First-principles data

formula; space group; functional; result
La3Mg3Pt2In; P-62m, #189; r2SCAN meta-GGA; "Im ε_inter at ħω = 0.5 eV 81; Im ε_inter at ħω = 0.75 eV 45; Im ε_inter at ħω = 1 eV 40; Im ε_inter at ħω = 1.25 eV 35; Im ε_inter at ħω = 1.5 eV 30; Im ε_inter at ħω = 2 eV 16"
Cs3Dy2YS6; C2/m, #12; r²SCAN+rVV10; "number of electrons in occupied 5p states per Cs atom 5.9; occupied Cs 5p band center relative to the valence band maximum -8.00 eV; number of electrons in occupied 5d states per Dy atom 1.8; number of electrons in occupied 4d states per Y atom 1.7; number of electrons in occupied 3p states per S atom 4.9; occupied S 3p band center relative to the valence band maximum -1.38 eV"
Ca2YAg3; P4/mmm, #123; r2SCAN meta-GGA; worst-axis resistivity scaling figure of merit ρ_0 × λ 15.6 ×10⁻¹⁶ Ω m²
C8H16CuN8Pt; P-1, #2; r²SCAN+rVV10; bulk elastic modulus 14 GPa
C15H15N3O3S; P-1, #2; r²SCAN with spin–orbit coupling; "hole-band spin splitting 0.00 meV; VB spin-splitting coefficient α 0.00 eV Å; SOC-induced conduction-band spin splitting 0.00 meV; linear spin-splitting coefficient of the conduction band 0.00 eV Å"
Li3MnSiO4(CO3); P21/m, #11; r²SCAN+U; "number of electrons in occupied 3d states per Mn atom 4.9; occupied Mn 3d band center relative to the valence band maximum -3.50 eV; number of electrons in occupied 3p states per Si atom 0.9; occupied Si 3p band center relative to the valence band maximum -4.82 eV; number of electrons in occupied 2p states per C atom 1.4; occupied C 2p band center relative to the valence band maximum -6.58 eV"
C10H7BF2N2O2; P-1; r²SCAN+rVV10; "density of states effective mass for electrons 6.5 m_0; effective density of states at the conduction band edge at 300 K 4.1e+20 cm⁻³; ΔE to next CB 0.23 eV; hole mass 5.3 m_0; valence band DOS mass 7.9 m_0; effective density of states in the valence band at 300 K 5.5e+20 cm⁻³"
Ce4OS4Cl2; Cmc21, #36; r2SCAN meta-GGA; magnetization 0.18 T
tetragonal MnCuAs; P4/nmm; r2SCAN meta-GGA; "11 component of the elastic stiffness tensor in Voigt notation 141 GPa; 12 component of the elastic stiffness tensor in Voigt notation 25.6 GPa; 13 component of the elastic stiffness tensor in Voigt notation 71.2 GPa; 33 component of the elastic stiffness tensor in Voigt notation 183 GPa; 44 component of the elastic stiffness tensor in Voigt notation 34.7 GPa; 66 component of the elastic stiffness tensor in Voigt notation 20.9 GPa"
Cs2TbDyS4; P-3m1, #164; r²SCAN+rVV10; "conduction-band effective mass parallel to the ab plane 0.47 m_0; electron mass parallel to the c-axis 0.56 m_0"
(NH4)2BeF4; Pnma; r²SCAN+rVV10; "mean net atomic charge of N from Bader analysis -1.18 e; mean net atomic charge of H from Bader analysis 0.51 e; mean net atomic charge of Be from Bader analysis 1.78 e; mean net atomic charge of F from Bader analysis -0.88 e"
La3Bi2Sb; Immm, #71; r²SCAN+rVV10; formation energy -1.4 eV/atom